HSE06 ΔSCF on r²SCAN+rVV10 geometries run on α-cristobalite SiO2(101) slab with 4.9 Si-bound CH3 per nm² of surface, O atom (in CO; bonded to C) of reacted CO (turned into C2H3O (with CH3 from the slab, on Si)), θ = 0.61 nm⁻² (remark: not checked against measurements; other products may be lower) finished: O 1s core-electron binding energy shift (ΔCEBE) relative to O bound to C in an isolated CO molecule = -5.76 eV
LAK ΔSCF on r²SCAN geometries run on amorphous InGaZnO4 (a-InGaZnO4), O atom (neighbours Ga at 1.85 Å (which has 4 O), Ga at 1.89 Å (4 O), Zn at 1.93 Å (4 O); 3.27 Å from the defect) at an O vacancy (charge +2; the missing O was bonded to 2 In and 1 Zn; nearest metals In at 2.2 Å, Ga at 2.4 Å, Zn at 2.7 Å, Ga at 3.0 Å and In at 3.0 Å) (remark: not checked against measurements; a learned potential made the glass; without the cell's charged background, about 0.2 eV higher per unit of positive charge) finished: O 1s BE shift vs. mean O BE of the defect-free film = 0.13 eV